Simulation summary

[rev-vdW-DF2] reaction Ir(Cp)* → Ir* + (Cp)* on Ir(100) (remark: DFT didn't follow the whole path): Ir-C separation at the saddle point for the dissociating bond = 3.26 Å, magnitude of the TS imaginary frequency with the slab atoms held fixed = 57 cm^-1, Bader charge on the adsorbate in the transition state (net) = -0.27 e, zero-point energy correction to the forward activation energy = -0.06 eV